Calculated properties

PBEsol predicts that a neutral tin antisite on the gold site (Sn$_{Au}$) (11-fold site) in monoclinic Ca$_{2}$Au$_{3}$Sn$_{2}$ (C2/m, monoclinic) (calculated in a cell of 42 atoms) has an electronic DOS in a window of about ±0.4 eV centered on the Fermi energy of 0.314 states/eV per atom.